Within DFT-PBEsol, a (0001)-oriented surface of C40 niobium disilicide (17.5 Å thick film) is found to have a nearest-neighbor distance averaged over all atoms of 2.566 Å, a film thickness t from the outermost nuclear positions of 15.39 Å and a shortest interatomic distance of 2.538 Å.

A (010)-oriented surface of orthorhombic palladium disulfide (11.2 Å thick film) was studied in DFT-PBEsol, where its nearest-neighbor distance averaged over all atoms equals 2.151 Å, its film thickness t from the outermost nuclear positions equals 9.910 Å and its shortest interatomic distance equals 2.067 Å.

A (110)-oriented surface of fluorite-type cobalt disilicide (No. 225) (3.8 Å thick film) was studied in DFT-PBEsol, where its nearest-neighbor distance averaged over all atoms equals 2.268 Å, its film thickness t from the outermost nuclear positions equals 2.028 Å and its shortest interatomic distance equals 2.268 Å.

A (10-10)-oriented surface of VTaC2 (No. 166) (5.2 Å thick film) was studied in DFT (LDA), where its nearest-neighbor distance averaged over all atoms equals 1.951 Å, its film thickness t from the outermost nuclear positions equals 4.199 Å and its shortest interatomic distance equals 1.879 Å.

The (110) surface of B2 RuAl (Pm-3m) (8.4 Å film) was studied in DFT-PBEsol, where its nearest-neighbor distance averaged over all atoms equals 2.568 Å, its film thickness t from the outermost nuclear positions equals 6.311 Å and its shortest interatomic distance equals 2.563 Å.

A freestanding sheet of Hf2ZrSe6 (No. 148) (2 monolayers) was studied in PBE+D3(BJ), where its nearest-neighbor distance averaged over all atoms equals 2.673 Å, its vertical distance between the top and bottom atoms equals 9.272 Å and its mean interlayer spacing ⟨d⟩ equals 6.091 Å.

Within DFT-PBE, a (100)-oriented surface of Ni3Fe (No. 139) (5.3 Å thick film) is found to have a nearest-neighbor distance averaged over all atoms of 2.463 Å, a film thickness t from the outermost nuclear positions of 3.514 Å and a shortest interatomic distance of 2.458 Å.

A (101)-oriented surface of L10 CoPt (13.1 Å thick film) was studied in DFT-PBE, where its nearest-neighbor distance averaged over all atoms equals 2.586 Å, its film thickness t from the outermost nuclear positions equals 10.93 Å and its shortest interatomic distance equals 2.523 Å.

Within DFT-PBEsol, a (001)-oriented surface of CrFe2 (No. 69) (11.8 Å thick film) (remark: not the ground state) is found to have a nearest-neighbor distance averaged over all atoms of 2.387 Å, a film thickness t from the outermost nuclear positions of 9.762 Å and a shortest interatomic distance of 2.378 Å.

A (110)-oriented surface of SnSSe (No. 74) (5.3 Å thick film) was studied in DFT (r2SCAN), where its nearest-neighbor distance averaged over all atoms equals 2.521 Å, its film thickness t from the outermost nuclear positions equals 3.252 Å and its shortest interatomic distance equals 2.465 Å.

Within r2SCAN+D3(BJ), a freestanding sheet of ordered W0.5Mo0.5Se2 (No. 51) (1-layer-thick film) is found to have a nearest-neighbor distance averaged over all atoms of 2.528 Å, a vertical distance between the top and bottom atoms of 3.326 Å, an a of 3.304 Å and a b of 5.724 Å.

Within DFT-PBEsol, a sheet of WSeS is found to have a nearest-neighbor distance averaged over all atoms of 2.439 Å, a vertical distance between the top and bottom atoms of 3.450 Å, an a of 5.551 Å, a Se–neighbour distance averaged over the 3 closest atoms of 2.529 Å and a S–neighbour distance averaged over the 3 closest atoms of 2.396 Å.

Within DFT-PBEsol, a (100)-oriented surface of rutile titania (No. 136) (9.2 Å thick film) is found to have a nearest-neighbor distance averaged over all atoms of 1.845 Å, a film thickness t from the outermost nuclear positions of 8.800 Å and a shortest interatomic distance of 1.825 Å.

Within DFT-PBEsol, a (110)-oriented surface of ordered Ta0.5Nb0.5C (No. 123) (8.9 Å thick film) is found to have a nearest-neighbor distance averaged over all atoms of 2.128 Å, a film thickness t from the outermost nuclear positions of 6.777 Å and a shortest interatomic distance of 2.033 Å.

Within DFT-PBEsol, a (110)-oriented surface of niobium monocarbide (NbC) (No. 216) (6.8 Å thick film) is found to have a nearest-neighbor distance averaged over all atoms of 2.022 Å, a film thickness t from the outermost nuclear positions of 5.119 Å and a shortest interatomic distance of 2.009 Å.

Within DFT-PBEsol, a (10-10)-oriented surface of manganese antimonide (MnSb) (No. 194) (13.8 Å thick film) is found to have a nearest-neighbor distance averaged over all atoms of 2.674 Å, a film thickness t from the outermost nuclear positions of 12.77 Å and a shortest interatomic distance of 2.647 Å.